DFT results

A neutral O vacancy (6-fold site) in BaSrNb2O6 in P4/mmm (30-atom cell) was studied in r²SCAN, where its N(E) within ~0.4 eV of E_F equals 0.280 states/eV per atom.

Within GGA-PBE, cerium incorporated on the calcium sublattice in CaB3C3 in R3m (1-in-4 replacement) (remark: doubtful: it includes the strain energy of another functional's geometry) is found to have a substitution energy E_sub of -0.9 eV.

Within HSE, MgZn3S3Se in Pm is found to have a calculated bandgap energy of 3.2 eV.

Sn2GeSi3N8 in Pm was studied in MACE-MPA-0 (machine-learned potential), where its E_form equals -0.4 eV per atom.

Cd(1 1 0) surface in I4/mmm (film 13.6 angstroms in thickness) was studied in PET-OMat-S (machine-learned potential), where its specific surface energy equals 0.3 J/m². Experiment gives Cd (phase not stated) a mean surface energy of 0.67 J/m² (573 K).

Within GGA-PBEsol, the (100) surface of Pd2SnGe in Pmn21 (5.4 Å film) (remark: doubtful) is found to have a N(E) within ~0.2 eV of E_F of 0.454 states/eV per atom.

Mg3ZnSi4O12 in C2 was studied in SevenNet-0 (machine-learned potential), where its v_t (polycrystal) equals 3.524 km s⁻¹ and its Debye temperature from elastic constants equals 485.2 K.

Within GGA-PBE, Y2AlSnGe2 in C2/m is found to have a cell parameter a of 10.46 Å, a b lattice parameter of 4.249 Å, a c of 6.017 Å, a ρ_calc of 5.832 g cm⁻³, an average nearest-neighbour interatomic distance of 2.874 Å and an angle β between the conventional lattice vectors a and c of 93.30 °.

Cadmium incorporated on the aluminum sublattice in V3Al in Pm-3n (1-in-8 replacement) was studied in GGA-PBEsol, where its cell parameter a equals 4.770 Å, its ⟨d⟩ from the doped site to its 12 NNs equals 2.747 Å and its relative change in volume per atom equals 1.018 %.

The (110) surface of zircon-type ScPO4 in I41/amd (7.0 Å film) was studied in GGA-PBEsol, where its average nearest-neighbour interatomic distance equals 1.646 Å, its slab thickness between the outermost nuclei equals 6.459 Å and its separation of the closest pair of atoms equals 1.543 Å.

Within GGA-PBE, CoNiSi(1 0 0) surface in Pnma (film 9.8 angstroms in thickness) is found to have a specific surface energy of 2.3 J/m².

Within GGA-PBEsol, a neutral tungsten vacancy in TiW in Pm-3m (32-atom host supercell, Ti-rich regime) is found to have an E_form of 1.9 eV.